r2SCAN+rVV10 predicts that a surface Ta atom (bonded to H and 10 Ta, and to C of the adsorbate; level with the adsorbate-free surface's top heavy atom; one of 3 alike) beside the adsorbed product of the step AlMe2* → AlMe* + Me* (earlier: AlMe3 monomer dissociates at its bond to Me) on bare Ta(110) slab (surface coverage 0.81 nm⁻²) (remark: the product may have lower forms) has a length of the Ta–H bond of 2.30 Å, a Ta-Ta bond length (min) of 2.78 Å, a max. Ta-Ta bond distance of 3.30 Å and a r(Ta_surf–C_ads) of 2.44 Å.